DFT results

Ni3Cu [I4/mmm] | r²SCAN | field gradient Vzz (Cu) 0.14 ×10²¹ V/m² | field gradient's asymmetry (Cu) 0.00 | quadrupole coupling size (Cu) 0.755 MHz | highest NQR line (Cu) 0.377 MHz
C10H9Cl2NO3 [P-1, No. 2] | r2SCAN+rVV10 | volume 10.5 Å³ per atom
WFe3Al2 [P4/mmm] | r²SCAN | elastic constant (C11) 222 GPa | elastic constant (C12) 102 GPa | elastic constant (C13) 119 GPa | elastic constant (C33) 242 GPa | elastic constant (C44) 131 GPa | elastic constant (C66) 113 GPa
MgRh2Al [Fm-3m, No. 225] | r²SCAN | energy of formation -0.89 eV per atom
Y6Ge2Se3S [C2/m] | r²SCAN | band centre from the Fermi level (filled shells, Se 4p) -4.71 eV | electrons per atom (filled shells, S 3p) 4.7 | band centre from the Fermi level (filled shells, S 3p) -5.26 eV
Y3ZrZn2 [P4/mmm, No. 123] | r²SCAN | resistivity times mean free path along worst axis 23.2 ×10⁻¹⁶ Ω m²
Mg5Rh4Bi [P4/mmm, No. 123] | r²SCAN | nearest neighbours (Mg–Rh) 2.64 Å | nearest neighbours (Bi–Bi) 3.18 Å
Ba2CuFe2F14 [C2/c, No. 15] | r2SCAN+U | other spins edge below the valence band top 0.79 eV | other spins edge above the conduction band bottom 2.84 eV
Ba2SrSiO [P4/mmm, No. 123] | r2SCAN+rVV10 | colour CIELAB (L*) 67 | colour CIELAB (a*) -1 | colour CIELAB (b*) 0.00 | colour CIELAB (C*) 1
CaVO3 [C2/c] | r2SCAN+U shifted to the HSE06 gap | theoretical onset above band gap 1.09 eV | onset of direct absorption at 10 per μm 2.71 eV | direct absorption at 589 nm 0.078 per μm | efficiency of an ideal solar cell 0.5 μm thick by direct absorption 8.2 %
ErMn2 [P6_3/mmc, No. 194] | r²SCAN | reflectance (450 nm) 47 % | reflectance (550 nm) 49 % | reflectance (633 nm) 53 % | reflectance (650 nm) 54 %
Bi2Sn2Se5 [P-3m1, No. 164] | r2SCAN+rVV10 | electrons per atom (filled shells, Se 4p) 4.5 | band centre from the valence band top (filled shells, Se 4p) -2.89 eV
Mg2Zn5Ga3 [Ibam] | r²SCAN | field gradient Vzz (Mg) 0.65 ×10²¹ V/m² | field gradient's asymmetry (Mg) 0.11 | quadrupole coupling size (Mg) 3.11 MHz | highest NQR line (Mg) 0.930 MHz
Zr2CTe [P6_3/mmc, No. 194] | r²SCAN | shear modulus 96.3 GPa | Young's modulus 236 GPa | Poisson ratio 0.22 | density 7.33 g/cm³ | hydrostatic bulk modulus 142 GPa | universal anisotropy index 0.07
Ni2GaSi [P4/mmm, No. 123] | r²SCAN | mean Bader basin volume (Ni) 11.5 Å³ | mean Bader basin volume (Ga) 12.4 Å³ | mean Bader basin volume (Si) 10.2 Å³
Eu2Si [Pnma, No. 62] | r²SCAN | electrons per atom (filled shells, Eu 5d) 1.5 | band centre from the Fermi level (filled shells, Eu 5d) -2.06 eV | electrons per atom (filled shells, Eu 4f) 6.8 | band centre from the Fermi level (filled shells, Eu 4f) -0.43 eV | electrons per atom (filled shells, Si 3p) 3.0 | band centre from the Fermi level (filled shells, Si 3p) -1.53 eV
Mg2NiPd [P4/mmm, No. 123] | r²SCAN | width of hyperbolic range 0.00 eV | mean interband ε2 from 800 to 2500 nm 27
La2Ni12P5 [P2_1/m, No. 11] | r²SCAN | plasma frequency 1.85 eV | rms Fermi velocity 1.59 ×10⁵ m/s | resistivity times mean free path 25.4 ×10⁻¹⁶ Ω m² | lowest plasma frequency 1.43 eV | highest plasma frequency 2.29 eV | resistivity times mean free path along best axis 17.8 ×10⁻¹⁶ Ω m²
SrRh2Sn [P6_3/mmc, No. 194] | r²SCAN | reflectance (450 nm) 50 % | reflectance (550 nm) 45 % | reflectance (633 nm) 51 % | reflectance (650 nm) 52 %
Ti3Co4Ga [R-3m, No. 166] | r²SCAN | colour CIELAB (L*) 79 | colour CIELAB (a*) 0.00 | colour CIELAB (b*) 0.00 | colour CIELAB (C*) 0.00
Ca3CuIn3Ge2 [P-62m] | r²SCAN | field gradient Vzz (Ge) -14.5 ×10²¹ V/m² | field gradient's asymmetry (Ge) 0.00 | quadrupole coupling size (Ge) 68.5 MHz | highest NQR line (Ge) 11.4 MHz
Mg2ZrIr [F-43m, No. 216] | r²SCAN | shear modulus 38.5 GPa | Young's modulus 104 GPa | Poisson ratio 0.35 | density 7.75 g/cm³ | hydrostatic bulk modulus 117 GPa | universal anisotropy index 0.61
K5LiBi2 [P6_3/mmc, No. 194] | r2SCAN+rVV10 shifted to the HSE06 gap | refractive index at 589 nm (across c) 3.11 | refractive index at 589 nm (along c) 4.18
MnBrCl2 [C2/m, No. 12] | r2SCAN+U+rVV10 | nearest neighbours (Mn–Cl) 2.28 Å | nearest neighbours (Mn–Br) 2.49 Å